Computed values

SrCaAg (space group I4mm) was studied in WC, where its density of states within about 0.2 eV of the Fermi level equals 0.890 states/eV per atom and its mean Fermi velocity equals 4.100 10⁵ m/s.

Within HSE06, the (11-20) Zr$_2$Ni$_4$InGa surface (space group P-3m1) (t$_{film}$ = 10.4 Å) is found to have a density of states within about 0.2 eV of the Fermi level of 0.485 states/eV per atom.

AuIn6Bi2 (space group P2/m) was studied in HSE06, where its density of states within about 0.2 eV of the Fermi level equals 0.326 states/eV per atom.

The (100) surface of La2Sc2Sb2P (space group I4/mmm) (7.2 Å film) was studied in r2SCAN+SOC, where its density of states within about 0.2 eV of the Fermi level equals 1.179 states/eV per atom.

Within PBEsol, the (10-10) Fe$_2$Mo surface (space group P6$_3$/mmc) (t$_{film}$ = 8.0 Å) is found to have a density of states within about 0.2 eV of the Fermi level of 1.483 states/eV per atom, a spin polarisation near the Fermi level of -10.79 % and a largest spin moment on one atom of 2.416 μB.

Within HSE03, the (10-10) hexagonal Ni$_3$Sn surface (t$_{film}$ = 4.5 Å) is found to have a density of states within about 0.2 eV of the Fermi level of 0.671 states/eV per atom.

NbCoGe (space group P63mc) was studied in LDA (remark: doubtful: the average over energy may be far from the value at the Fermi level itself, and can even change the other way), where its density of states within about 0.2 eV of the Fermi level equals 0.266 states/eV per atom.

the (11-20) MnFe$_2$Ni surface (space group P3m1) (t$_{film}$ = 7.3 Å) was studied in vdW-DF-cx, where its density of states within about 0.2 eV of the Fermi level equals 1.032 states/eV per atom, its spin polarisation near the Fermi level equals -61.61 % and its largest spin moment on one atom equals 3.935 μB.

LaZn$_4$ (space group Cmcm) was studied in PBEsol, where its density of states within about 0.2 eV of the Fermi level equals 0.605 states/eV per atom.

the (10-10) YPt$_2$Sn surface (space group P6$_3$/mmc) (t$_{film}$ = 3.9 Å) was studied in HSE06, where its density of states within about 0.2 eV of the Fermi level equals 0.468 states/eV per atom.

Within PBEsol, a (001)-oriented film of Nb$_8$Pd (approximately 14 Å thick, {110} in cubic notation) is found to have a density of states within about 0.2 eV of the Fermi level of 1.137 states/eV per atom.

the (110) Sc$_3$Rh$_2$Ag surface (space group P4/mmm) (t$_{film}$ = 6.8 Å) was studied in BEEF-vdW, where its density of states within about 0.2 eV of the Fermi level equals 0.717 states/eV per atom.

the (010) Ag$_3$SeF$_2$ surface (space group Immm) (t$_{film}$ = 10.3 Å) was studied in r2SCAN+SOC, where its density of states within about 0.2 eV of the Fermi level equals 0.246 states/eV per atom.

The (010) surface of ZrRhGe (space group Pnma) (6.0 Å film) was studied in vdW-DF2 (remark: doubtful: the cells may differ in a second way, such as a distortion that only some of them made, so their differences needn't come from the stated change), where its density of states within about 0.2 eV of the Fermi level equals 0.691 states/eV per atom.

Within PBEsol, the (010) Zr$_3$Ti$_2$N$_5$ surface (space group Immm) (t$_{film}$ = 8.9 Å) is found to have a density of states within about 0.2 eV of the Fermi level of 0.478 states/eV per atom.

Within HSEsol, the (001) Ti$_2$NbGe$_6$ surface (space group C222) (t$_{film}$ = 13.5 Å) is found to have a density of states within about 0.2 eV of the Fermi level of 0.483 states/eV per atom.

Nb2Te (space group P4/nmm) was studied in rev-vdW-DF2, where its density of states within about 0.2 eV of the Fermi level equals 0.760 states/eV per atom.

the (11-20) CoAuIn$_3$ surface (space group P3m1) (t$_{film}$ = 4.5 Å) was studied in r²SCAN, where its density of states within about 0.2 eV of the Fermi level equals 0.748 states/eV per atom.

Within vdW-DF3-opt1, Pd$_2$AuZn (space group Fm-3m) is found to have a density of states within about 0.2 eV of the Fermi level of 0.272 states/eV per atom and a mean Fermi velocity of 7.483 10⁵ m/s.

the (100) SrAuP surface (space group I-4m2) (t$_{film}$ = 4.3 Å) was studied in HSE06 (remark: doubtful), where its density of states within about 0.2 eV of the Fermi level equals 0.259 states/eV per atom.

the (101) RhCo surface (space group I4$_1$/amd) (t$_{film}$ = 13.0 Å) was studied in PBEsol, where its density of states within about 0.2 eV of the Fermi level equals 1.640 states/eV per atom, its spin polarisation near the Fermi level equals -17.24 % and its largest spin moment on one atom equals 1.941 μB.

Within rev-vdW-DF2, the (001) Hf$_2$Nb$_2$C$_3$ surface (space group C2/m) (t$_{film}$ = 5.3 Å) is found to have a density of states within about 0.2 eV of the Fermi level of 0.770 states/eV per atom.

the (100) LuPd$_2$Si surface (space group Pnma) (t$_{film}$ = 10.7 Å) was studied in r2SCAN+D3(BJ)-ATM, where its density of states within about 0.2 eV of the Fermi level equals 0.483 states/eV per atom.

Within HSEsol, the (110) Ba$_8$ZnGa$_2$ surface (space group C2/m) (t$_{film}$ = 16.4 Å) is found to have a density of states within about 0.2 eV of the Fermi level of 0.775 states/eV per atom.

Within WC, ZrCoGe (space group P4/nmm) is found to have a density of states within about 0.2 eV of the Fermi level of 0.902 states/eV per atom.

A (10-10) film of Y2RhGa3 (about 14 Å thick (on the ordered crystal's own axes), with Pb for the outermost Ga) was studied in HSE06, where its density of states within about 0.2 eV of the Fermi level equals 0.308 states/eV per atom.

Within OFR2, InTeS2 (space group R-3m) is found to have a density of states within about 0.2 eV of the Fermi level of 0.347 states/eV per atom and a mean Fermi velocity of 5.329 10⁵ m/s.

The (10-10) surface of AuCuSn2 (space group P-3m1) (11.0 Å film) was studied in PBEsol, where its density of states within about 0.2 eV of the Fermi level equals 0.463 states/eV per atom.

An ultrathin sheet of PtPdTe$_3$Se (space group P3m1) (layer count 2) was studied in rVV10, where its density of states within about 0.2 eV of the Fermi level equals 0.502 states/eV per atom.

Within HSE03, a (001)-oriented film of Ag$_4$Cu$_5$ (film thickness ~12 Å, {531}-oriented with respect to the parent cubic axes, Rh in place of the outermost Ag) is found to have a density of states within about 0.2 eV of the Fermi level of 0.316 states/eV per atom.

A (010)-oriented film of YPd$_6$Zn$_5$ (thickness ≈ 12 Å, indexed as {110} in the underlying tetragonal cell, Li substituted for the outermost Pd) was studied in r²SCAN, where its density of states within about 0.2 eV of the Fermi level equals 0.426 states/eV per atom.

the (10-10) Rh$_2$Al$_3$ surface (space group P-3m1) (t$_{film}$ = 10.8 Å) was studied in HSE06 (remark: doubtful), where its density of states within about 0.2 eV of the Fermi level equals 0.360 states/eV per atom.